Calculated properties

trigonal barium silicide (space group No. 164) by r2SCAN+D4 => DOS within ~0.4 eV of E<sub>F</sub> 0.282 states/eV per atom